DFT results

When a two-dimensional (2D) nanosheet of hafnium(IV) selenide (HfSe2) (under an in-plane biaxial strain of +1%) is calculated with PBEsol, the mean distance to the nearest neighbour is 2.687 Å, the height between the outermost atoms is 3.329 Å, the shortest distance from Se to its first shell of neighbours is 2.687 Å and the longest distance from Se to its first shell of neighbours is 2.687 Å.
When anti-CdCl2-type Cs2O (R-3m) (+2% biaxial strain in the (0001) plane, other dimensions held) is calculated with PBEsol, the mean distance to the nearest neighbour is 2.845 Å, the shortest distance from O to its first shell of neighbours is 2.845 Å and the longest distance from O to its first shell of neighbours is 2.845 Å.